Computed values

crystal; space group; case; method; remark; result
elpasolite Cs2NaYF6; -; holes; r2SCAN+SOC; The holes are so heavy that they may hop rather than move in bands, which the calculation assumes; "S (600 K, doping 1e+18 cm⁻³) 929 μV K⁻¹; S (600 K, doping 1e+19 cm⁻³) 730 μV K⁻¹; S (600 K, doping 1e+20 cm⁻³) 532 μV K⁻¹; S (600 K, doping 1e+21 cm⁻³) 334 μV K⁻¹"
Gd2S3-type Sc2O3; Pnma; -; r2SCAN meta-GGA; -; "F_vib(50 K) 68 meV/atom; F_vib(100 K) 67 meV/atom; F_vib(200 K) 61 meV/atom; F_vib(298 K) 47 meV/atom; F_vib(600 K) -31 meV/atom; F_vib(1000 K) -189 meV/atom"
Cs2PuCl6; No. 164; -; r2SCAN+rVV10 and HSE06; -; highest polar longitudinal optical phonon frequency 294 cm^-1
SrFeP2O7; No. 14; -; r2SCAN+U; -; "u_rms(P) along a at 298 K 0.073 angstrom; square root of the b-axis mean-square displacement of P at 298 K 0.073 angstrom; u_rms of P along c at 298 K 0.076 angstrom; u_rms(O) along a at 298 K 0.097 angstrom; square root of the b-axis mean-square displacement of O at 298 K 0.096 angstrom; u_rms of O along c at 298 K 0.101 angstrom"